[r²SCAN+rVV10] Si(100)-(2×1), with one H on each dimer atom, etch step (*Si)2SiF2 → the surface without it + SiF2(g) (SiF2 leaving; once the site has reacted with 1 HF), 1.18 nm² cell: ΔZPE of reaction with the products at infinite separation = -0.11 eV
[r²SCAN+rVV10] clean Si(001)-(2×1), reaction SiH2Cl2(g) → SiHCl2* + H* (dissociative adsorption; SiHCl2 goes to the Ge atom and H to the Si atom) at neighbouring atoms of two dimers in one row (bare Si and bare Ge), slab model with a 2.36 nm² lateral cell (remark: the path was followed in a higher electronic state): ΔE_ZPE of the product state, referenced to the separated reactants = 0.02 eV
[r²SCAN+rVV10] a-HfO2, reaction Hf-O + CH3OH → Hf-OCH3 + H-O of one molecule with one Hf-O bond, one 2.25 Å bond screened for low product energy, nearest neighbours 6 O for the attacked Hf and 3 Hf for the leaving O, whose remaining bonds lie 106° and 140° from this one (remark: a learned potential made the glass; other bonds change too; the molecule splits at another bond first; the attacked bond doesn't fully break): ΔZPE of reaction (vs. free molecule + bare glass) = 0.11 eV
[r²SCAN+rVV10] amorphous Si3N4 with 4.3 NH2 and 4.3 NH per nm², etch step (*N)3Si(NH2) + H2O(g) → (*N)2Si(NH2)(OH) + *NH (H2O breaking the Si-N back bond), at the Si that starts bonded to N at 1.72, N at 1.75, N at 1.77 and N at 1.77 Å, whose 1.77 Å bond breaks, 1.16 nm² cell (remark: its edge-sharing tetrahedra may be unusually reactive; one patch of a glass that a learned potential made; one site of one small amorphous model; the surface is metastable, as it has a lower form): vibrational zero-point correction to the product energy with respect to the infinitely separated reactants = 0.15 eV
[r²SCAN+rVV10] clean Ge(001)-(2×1), reaction BH3(g) → BH2* + H* (dissociative adsorption) at the two atoms of one dimer (bare Ge and bare Ge), slab model with a 2.56 nm² lateral cell (remark: other bonds change too): ΔE_ZPE of the product state, referenced to the separated reactants = 0.06 eV